Computed values

According to LDA, a (010) slab of In2Ga3P4As [Cm, no. 8] (4.0 Å slab) has an ionization potential of 5.6 eV.

According to SCAN, a (110) slab of BeCdSe2 [I-42d, no. 122] (8.0 Å slab) has an ionization potential of 6.2 eV.